Calculated properties

compound  case  functional  remark  mean ICOHP of the intact back bonds to Rh before the modification (surface Rh bonded to 1 F of the added atoms) [eV]  mean ICOHP of the intact back bonds to Rh after the modification (surface Rh bonded to 1 F of the added atoms) [eV]
Rh(111) surface carrying 1.3 adsorbed fluorine atoms per nm², with no termination before adsorption  in-plane supercell area: 0.75 nm2  r2SCAN+rVV10  from a provisional projection; its electronic state is in doubt; r2SCAN+rVV10's magnetism here may be an artefact  -1.27  -1.19